First-principles data

ωB97X-D3(BJ) gives gaseous AlH2(NEt2) (name: (diethylamido)dihydridoaluminium) a Hirshfeld charge on Al of 0.48 e, a Hirshfeld charge on each terminal H atom bonded to the central Al of -0.17 e and a Hirshfeld charge of the diethylamido group of -0.15 e.
rev-vdW-DF2 gives CCCCHO/Mo(110) (remark: this method missed its lab check) an energy of formation from CH₄(g), H₂O(g) and H₂(g) of 3.40 eV.
LAK on r2SCAN geometries predicts that an In atom (bonded to 5 O; to 6 O without the defect; 2.47 Å from the defect) at an O vacancy (charge +2; the missing O was bonded to 3 In and 1 Ga; nearest metals Ga at 2.1 Å, In at 2.5 Å, In at 2.5 Å, In at 2.7 Å and In at 3.3 Å) in a-InGaZnO (In:Ga:Zn = 3:1:1) (remark: such values missed their lab check, which had only other elements; a learned potential made the glass) has a ¹¹⁵In quadrupolar coupling constant C_Q of -191 MHz.
ωB97M-V/SMD//B3LYP-D4 predicts that the aqueous cleavage of the Si-O bond of Si(NH2)2(OH)-OSiH3 (a cluster model of silicon oxynitride) by H3PO4 (3 further explicit waters, etchant at 1 mol/L, associative path) (remark: this method missed its lab check; the change with temperature is unreliable; probably overstates the barrier, as another protonated group would leave first; a lower path may exist) has a Gibbs energy of activation at 80 °C taken as the largest increase from the reactants or any preceding minimum of 72.9 kJ/mol, a log10 of the Eyring rate constant per bond (s⁻¹) at 80 °C and 1 M etchant of 2.1, a Gibbs energy of activation at 160 °C taken as the largest increase from the reactants or any preceding minimum of 73.7 kJ/mol and a log10 of the Eyring rate constant per bond (s⁻¹) at 160 °C and 1 M etchant of 4.1.
harmonic transition-state theory on RPBE//rev-vdW-DF2 predicts that CCN* → CN* + C* on Si-terminated tetragonal WSi₂(112) (remark: the surface itself rearranges) has a log10 of the site-normalized backward rate constant in s⁻¹ at unit coverages, 300 °C of 3.3.
DFT (LDA) predicts that a TiO₂/ZrO₂ superlattice (rutile phase, (001) stacking) (1 and 3 cation planes in turn, stress-free, space group Cmmm, the ideal rutile cell's axes a ≤ b) (remark: the same calculation in r2SCAN+rVV10 missed its lab check; undoped rutile TiO2 comes out much too soft) has an ω_soft (E ∥ a) of 156 cm⁻¹, a b-axis soft-mode frequency of 156 cm⁻¹, a frequency of the c-polarised soft phonon of 102 cm⁻¹, a soft-mode dielectric strength normalised to the sum over all polar phonons (E ∥ a) of 0.42, a soft-mode share of the b-axis lattice permittivity of 0.42 and a soft-mode fraction of the ionic dielectric constant along c of 0.36.
rev-vdW-DF2//r2SCAN+rVV10 predicts that CH₃F adsorbate on a hydroxylated α-Al₂O₃(0001) surface with a bridging OH coverage of 15.3 per nm² (coverage 0.73 per nm², intact) (remark: not checked against measurements) has an adsorption energy E_ads (negative = exothermic) of -0.30 eV.
LAK on r2SCAN geometries gives a Zn atom (neighbours O at 1.91, 1.95 and 1.98 Å; nearest metal In at 2.95 Å; 2.08 Å from the defect) at an O vacancy (charge +1; the missing O was bonded to 1 Ga and 3 Zn; nearest metals Ga at 1.8 Å, Zn at 2.1 Å, Zn at 2.9 Å, Zn at 3.1 Å and Ga at 3.3 Å) in InGaZnO₄ quenched into the amorphous state at 3 K ps⁻¹ (remark: a learned potential made the glass; it may ionize in a larger cell; this form is never the stable one in HSE06) an atomic s spin population ρs in the PAW sphere of 0.008 electrons, a p contribution to the atom's net spin in its projector augmented-wave (PAW) sphere of 0.010 electrons and a d-projected spin population within the atomic PAW sphere of 0.010 electrons.